Simulation summary

An O atom (bonded to 3 In and 1 Ga; 2.94 Å from the defect) at an O vacancy holding one H (charge +1; as H on metal; the missing O was bonded to 2 In and 1 Zn; nearest metals Zn at 1.8 Å, In at 2.1 Å, In at 2.1 Å, Ga at 3.3 Å and Zn at 3.5 Å) in amorphous phase of InGaZnO4 (3 K/ps quench) was studied in DFT (r2SCAN) (remark: not checked against measurements; a learned potential made the glass; without the cell's charged background, about 0.2 eV higher per unit of positive charge; with the core hole its sign may differ), where its initial-state ΔBE(O 1s) vs. the O mean in the defect-free film equals 0.53 eV and its initial-state O 1s core-level binding energy shift relative to the same atom in the defect-free structure equals 0.22 eV.